Compound	System	Functional	Hirshfeld spin population on the diethylamido ligand
gaseous ZrCl3(NEt2)⁻	doublet, anion of: trichloro(diethylamido)zirconium	ωB97X-D3(BJ)	0.07